DFT results

When SiF4 adsorbed on an amorphous Si3N4 surface carrying 4.3 NH2 and 4.3 NH groups per nm² (coverage 0.86 per nm², reacted: split into SiF3 (on N) and F (on Si), 1 Si-F bond opened) is calculated with r²SCAN+rVV10 (remark: not checked against measurements; one small patch, and a learned potential made the glass; the surface is metastable, as it has a lower form; other products may be lower), the reactive adsorption energy E_ads vs. gas-phase adsorbate (more negative = stronger binding) is -1.27 eV.
We ran HSE06-D3//r²SCAN+rVV10 on AlMe adsorbed on hydroxylated α-Al2O3(0001), with 15.3 bridging OH per nm² (coverage 0.73 per nm², reacted: AlCH4 (with H from the surface, on O)) (remark: not checked against measurements; other products may be lower) and found that its reactive adsorption energy E_ads vs. gas-phase adsorbate (more negative = stronger binding) is -3.95 eV.